DFT results

Co3Cd4 in C2/m | DFT-PBE | density of states at the Fermi level 0.577 states/eV per atom | spin polarisation near the Fermi level -18.21 % | largest spin moment on one atom 1.473 μB
α-silicon nitride, (0001) in-plane biaxial strain of -2.25% | DFT-PBEsol | hole mass (harmonic mean over directions) 1.520 m_e | mean in-plane stress, positive in tension -10.96 GPa